Computed values

Within r²SCAN, V6MoTc2 intermetallic (space group No. 164) is found to have a formation energy per atom of -0.28 eV atom⁻¹.